DFT results

## reaction H2O* + O* → 2 OH* on Al/Rh-terminated RhAl(110) precovered with 6.9 Al(CH3) per nm², 1.01 nm² of surface per periodic cell
rev-vdW-DF2 results
remark: the surface itself rearranges; the layer rearranges into a higher form than its reference, and a lower one may exist
dTS(O-H), breaking bond: 1.17 Å
H–O distance in the transition state, forming bond: 1.32 Å
magnitude of the imaginary vibrational wavenumber at the saddle point, slab kept rigid: 890 1/cm
net Bader charge of the adsorbate at the transition state: -1.45 e
ZPE correction to the forward barrier: -0.04 eV

## the reaction HCOOH* → HCOO* + H* on Mo(321) precovered with 1.8 acac per nm², 1.67 nm² cell, acac: acetylacetonate
rev-vdW-DF2 results
remark: the layer has a lower arrangement that the search missed
dTS(O-H), breaking bond: 1.30 Å
magnitude of the imaginary vibrational wavenumber at the saddle point, slab kept rigid: 1312 1/cm
net Bader charge of the adsorbate at the transition state: -1.29 e
ZPE correction to the forward barrier: -0.21 eV

## CH3CH2OH(ads) → CH3CH2O(ads) + H(ads) on Ru(0001) at an O precoverage of 9.8 nm⁻², 1.02 nm² of surface per periodic cell
rev-vdW-DF2 results
dTS(O-H), breaking bond: 1.50 Å
magnitude of the imaginary vibrational wavenumber at the saddle point, slab kept rigid: 1058 1/cm
net Bader charge of the adsorbate at the transition state: -0.23 e
ZPE correction to the forward barrier: -0.23 eV